compound; case; theory; remark; energy of the heaped or upright form less the flat-lying form [eV]
6-atom rhodium nucleus on the clean MgO(100) surface; unreacted with the surface; rev-vdW-DF2; "the same calculation in r2SCAN+rVV10 missed its lab check; the program warned about an electronic state"; -2.36
a 4-atom Pt cluster on bare TiN(100); unreacted with the surface; RPBE; "the same calculation in r2SCAN+rVV10 missed its lab check; a larger cell may hold a lower, longer shape"; -0.28